First-principles data

| formula | symmetry | system | theory | remark | substitution energy [eV] |
|---|---|---|---|---|---|
| TiSiC2 | R3m | zirconium on the titanium site, under -1% of biaxial strain in the (0001) plane (on the ordered crystal's own axes), 1 in 16 | PBEsol | - | 0.55 |
| SnMgTiTe4 | - | Au substituting for Sn in a sheet, 1 in 4 | MACE-MPA-0 (machine-learned potential) | - | 0.57 |
| Ti3Sr2BaO9 | P-3m1 | scandium on the titanium site (site 2 of 2), 1 in 6 | r2SCAN+rVV10 | - | 1.73 |
| Al4ZnNi | I422 | cadmium on the zinc site, 1 in 4 | PBEsol | - | 1.23 |
| WTaS3Se | P3m1 | antimony on the tantalum site, 1 in 4 | PBE+D3(BJ) | - | 4.31 |
| Ru2LaKO6 | Amm2 | tantalum on the ruthenium site, 1 in 6 | PBE | doubtful: it includes the strain energy of another functional's geometry | -6.19 |
| Heusler MnCo2Si | Fm-3m | tin on the silicon site, 1 in 8 | r2SCAN | doubtful: it includes the strain energy of another functional's geometry | 1.92 |
| Ba2SrTi3O9 | Pm | Sc substituting for Ti (site 1 of 2), 1 in 6 | r2SCAN | - | 1.57 |
| ordered AlSb0.5As0.25P0.25 | P-42m | cadmium on the aluminum site, 1 in 16 | MS2 | doubtful: it includes the strain energy of another functional's geometry | 1.32 |
| WVN2 | Imm2 | nickel on the vanadium site, 1 in 8 | PBEsol | - | 2.61 |
| RuO2 | P4_2/mnm | iridium on the ruthenium site, 1 in 8 | SevenNet-0 (machine-learned potential) | - | 0.61 |
| ordered Sn0.2Si0.8C | P3m1 | germanium on the tin site, 1 in 4 | LDA | - | -1.93 |
| SnSi5 | P3m1 | magnesium on the silicon site (site 2 of 5), 1 in 20 | PBE+SOC | - | 1.28 |
| AlSc2YN4 | P2/m | zirconium on the yttrium site, 1 in 4 | PBE | doubtful: it includes the strain energy of another functional's geometry | -0.94 |
| ordered Hf0.4Zr0.6S2 | - | chlorine on the sulfur site (site 2 of 5) in a sheet, 1 in 20 | revPBE | doubtful: it includes the strain energy of another functional's geometry | -0.23 |
| CuNaAs | P6_3/mmc | zirconium on the sodium site, 1 in 8 | revPBE | doubtful: it includes the strain energy of another functional's geometry | -1.95 |
| ordered Ge0.5Si2Sn0.5C2 | Cm | phosphorus on the silicon site (site 1 of 4), 1 in 12 | SevenNet-l3i5 (machine-learned potential) | - | 1.00 |
| AgNO2 | Imm2 | silicon on the nitrogen site, 1 in 8 | r2SCAN+D3(BJ) | - | -2.93 |
| AlPO4 | I-4 | silicon on the aluminum site, 1 in 5 | r2SCAN+rVV10 | - | 4.97 |
| TaSiC2 | P3m1 | nitrogen on the carbon site (site 3 of 6), 1 in 18 | PBE | doubtful: it includes the strain energy of another functional's geometry | -1.77 |
| IrS2 | Pnma | arsenic on the sulfur site (site 4 of 4), 1 in 32 | PBEsol | - | 0.94 |
| ZrSnSe4 | P2/m | I substituting for Se (next to 2 Sn and 1 Zr), 1 in 16 | PET-OMat-S (machine-learned potential) | doubtful: it includes the strain energy of another functional's geometry | -0.48 |
| ordered WSSe0.5Te0.5 | P3m1 | molybdenum on the tungsten site (next to 3 S and 3 Te), 1 in 8 | LDA | doubtful: it includes the strain energy of another functional's geometry | -0.44 |
| Ga2InN3 | I-4m2 | silicon on the gallium site, under +2% of biaxial strain in the (001) plane (on the ordered crystal's own axes), 1 in 10 | r2SCAN | doubtful: it includes the strain energy of another functional's geometry | -0.44 |